Calculated properties

| Compound | Space group | Method | Bulk modulus K [GPa] |
|---|---|---|---|
| Ca2HfO4 | Pbca | r²SCAN | 139 |
| NbSeTe | P21/m | r2SCAN+rVV10 | 37 |
| PbSn2Te3 | P-3m1 | r2SCAN+rVV10 | 46 |
| Bi17CrO36Y6 | P1 | r²SCAN | 52 |